DFT results

According to r²SCAN, TiMoRe (Cmcm) has a titanium 3d density of states at the Fermi energy per eV per titanium atom of 0.32, a molybdenum 4d density of states at the Fermi energy per eV per molybdenum atom of 0.36 and a rhenium 5d density of states at the Fermi energy per eV per rhenium atom of 0.28.

According to r2SCAN+U+rVV10, RbMnInI₄ (P2₁/m, No. 11) has a total magnetic moment per atom of 0.0 μ_B/atom.